Calculated properties

Compound & Symmetry & System & Method & Result \\
\hline
tetragonal Ba$_2$PbSnO$_6$ & P4/mmm, #123 & - & GGA-PBEsol & D$_{calc}$ 7.723 g/cm^3; average distance from each atom to its closest neighbor 2.255 angstrom; unit-cell parameter a 4.213 angstrom; unit-cell parameter c 8.437 angstrom; mean distance d$_{avg}$ of the 6 nearest atoms from the Pb site 2.131 angstrom \\
rhombohedral GaAlO$_3$ & R32, #155 & R32 ordering, 88% unlike pairs & GGA-PBEsol & D$_{calc}$ 5.252 g/cm^3; average distance from each atom to its closest neighbor 1.888 angstrom; unit-cell parameter a 4.893 angstrom; unit-cell parameter c 26.48 angstrom \\
trigonal BaGaSnH & P3m1, #156 & - & GGA-PBE & D$_{calc}$ 5.505 g/cm^3; average distance from each atom to its closest neighbor 2.235 angstrom; unit-cell parameter a 4.598 angstrom; unit-cell parameter c 5.385 angstrom; mean distance d$_{avg}$ of the 3 nearest atoms from the Ba site 2.696 angstrom \\
cubic Li$_2$PdIn & F-43m, #216 & - & r²SCAN & D$_{calc}$ 6.102 g/cm^3; average distance from each atom to its closest neighbor 2.749 angstrom; unit-cell parameter a 6.349 angstrom; mean distance d$_{avg}$ of the 8 nearest atoms from the Li site 2.749 angstrom \\
Nb6CN2 & P-31c & - & GGA-PBEsol & D$_{calc}$ 8.274 g/cm^3; average distance from each atom to its closest neighbor 2.152 angstrom; unit-cell parameter a 5.300 angstrom; unit-cell parameter c 9.857 angstrom \\
K2AgAs & P63/mmc & - & GGA-PBEsol & D$_{calc}$ 3.865 g/cm^3; average distance from each atom to its closest neighbor 3.037 angstrom; unit-cell parameter a 4.804 angstrom; unit-cell parameter c 11.22 angstrom; mean distance d$_{avg}$ of the 3 nearest atoms from the Ag site 2.773 angstrom \\
rhombohedral GaBPSb & R3m, #160 & - & rev-vdW-DF2 & D$_{calc}$ 5.181 g/cm^3; average distance from each atom to its closest neighbor 2.195 angstrom; unit-cell parameter a 3.186 angstrom; unit-cell parameter c 25.51 angstrom; avg. 1NN shell distance (Ga site) 2.533 angstrom \\
NbWS3Se & P3m1 & - & PBE+D3(BJ) & D$_{calc}$ 6.708 g/cm^3; average distance from each atom to its closest neighbor 2.457 angstrom; unit-cell parameter a 3.253 angstrom; unit-cell parameter c 12.21 angstrom; mean distance d$_{avg}$ of the 6 nearest atoms from the Nb site 2.509 angstrom \\
hexagonal Ge$_2$SiC & P-6m2, #187 & P = 2 GPa & rev-vdW-DF2 & D$_{calc}$ 4.861 g/cm^3; average distance from each atom to its closest neighbor 2.289 angstrom; shortest Si–X distance (X in the first shell) 2.326 angstrom; first-shell Si bond distance (max.) 2.326 angstrom; volume change -28.38 % \\
monoclinic HfNbN$_2$ & C2/m, #12 & - & r²SCAN & D$_{calc}$ 11.15 g/cm^3; average distance from each atom to its closest neighbor 2.217 angstrom \\
orthorhombic InTlTeSe & Ima2, #46 & - & r²SCAN & D$_{calc}$ 6.903 g/cm^3; average distance from each atom to its closest neighbor 2.905 angstrom; unit-cell parameter a 7.070 angstrom; lattice parameter b 8.472 angstrom; unit-cell parameter c 8.446 angstrom; mean distance d$_{avg}$ of the 4 nearest atoms from the Tl site 3.550 angstrom \\
rhombohedral SrAl$_2$SnO$_6$ & R32, #155 & - & r²SCAN & D$_{calc}$ 5.686 g/cm^3; average distance from each atom to its closest neighbor 1.961 angstrom; unit-cell parameter a 5.259 angstrom; unit-cell parameter c 13.03 angstrom; mean distance d$_{avg}$ of the 3 nearest atoms from the Sn site 2.040 angstrom \\
orthorhombic FeGeSi & Ima2, #46 & antiferromagnetic order between adjacent (100) planes & GGA-PBEsol & D$_{calc}$ 6.787 g/cm^3; average distance from each atom to its closest neighbor 2.414 angstrom \\
GaB3N2P2 & Pmm2 & - & PBE+D3(BJ) & D$_{calc}$ 2.932 g/cm^3; average distance from each atom to its closest neighbor 1.615 angstrom; unit-cell parameter a 3.033 angstrom; unit-cell parameter c 5.352 angstrom; mean distance d$_{avg}$ of the 2 nearest atoms from the Ga site 1.777 angstrom \\
monoclinic In$_2$Ga$_3$AlP$_6$ & Cm, #8 & - & GGA-PBEsol & D$_{calc}$ 4.132 g/cm^3; average distance from each atom to its closest neighbor 2.385 angstrom; unit-cell parameter a 14.64 angstrom; lattice parameter b 3.936 angstrom; unit-cell parameter c 9.447 angstrom; cell angle beta (conventional cell) 105.8 deg \\
rhombohedral In$_4$AlN$_3$Sb$_2$ & R3m, #160 & - & GGA-PBE & D$_{calc}$ 6.317 g/cm^3; average distance from each atom to its closest neighbor 2.354 angstrom; unit-cell parameter a 3.355 angstrom; unit-cell parameter c 62.42 angstrom; mean distance d$_{avg}$ of the 4 nearest atoms from the Sb site 3.269 angstrom \\